Computed values

Calculations on SiGe [R3m, #160] (under +0.5% of biaxial strain in the (0001) plane ({111} on the underlying cubic axes)) with DFT-PBEsol yield a lattice parameter a of 7.875 Å and a c lattice constant of 9.584 Å.

With DFT-r2SCAN, we obtain for CdZnS2 [R3m] a lattice parameter a of 3.965 Å and a c lattice constant of 39.43 Å.

Calculations on GaAlNAs [P3m1, #156] with DFT-PBEsol yield a lattice parameter a of 3.563 Å, a c lattice constant of 5.996 Å, a mass per unit volume of 4.675 g/cm³, an average nearest-neighbour interatomic distance of 2.060 Å and a smallest interatomic separation of 1.881 Å.

Calculations on Hf at the Sc position in La$_{3}$Sc [Imm2, #44] (11.1% Hf) with DFT-r2SCAN (remark: doubtful: the cells may differ in a second way, such as a distortion that only some of them made, so their differences needn't come from the stated change) yield a lattice parameter a of 3.779 Å, a unit-cell edge length b of 11.69 Å, a c lattice constant of 6.181 Å and an average distance from the dopant site to its 12 nearest neighbors of 3.529 Å.